| crystal | system | method | remark | ΔG⦵ at 25 °C [kJ/mol] |
|---|---|---|---|---|
| aqueous conversion of [Hg(C3H4N2)(H2O)5]²⁺ (distorted octahedral, singlet, ligand bound by 1 ring N, protonated at ring N) to [Hg(C3H4N2)(H2O)3]²⁺ (seesaw, singlet, ligand bound by 1 ring N, protonated at ring N) | balanced by liquid water; ligand, in any protonation state: imidazole | PBE0-D3(BJ)/SMD//B3LYP-D4 with no outer waters | not checked against measurements | -8.2 |
| the aqueous conversion of [WO(O2)2(H2O)2] (distorted pentagonal bipyramidal, singlet, ligand bound by 4 O) to [WO(O2)2(H2O)] (pentagonal pyramidal, singlet, ligand bound by 4 O) | balanced by liquid water; ligand, in any protonation state: peroxide | LC-ωPBE-D3(BJ)/SMD//B3LYP-D4 with no outer waters | not checked against measurements | 10.7 |
| aqueous conversion of [Zn(NO3)(H2O)5]⁺ (octahedral, singlet, ligand bound by 1 O) to [Zn(NO3)(H2O)4]⁺ (trigonal bipyramidal, singlet, ligand bound by 1 O) | balanced by liquid water; ligand, in any protonation state: nitrate | PBE0-D3(BJ)/SMD//B3LYP-D4 with no outer waters | not checked against measurements | 7.1 |
| the aqueous conversion of [VOF(OH)2] (tetrahedral, singlet) to [VO2F(H2O)2] (trigonal bipyramidal, singlet) | balanced by liquid water | LC-ωPBE-D3(BJ)/SMD//B3LYP-D4 with no outer waters | not checked against measurements | 27.1 |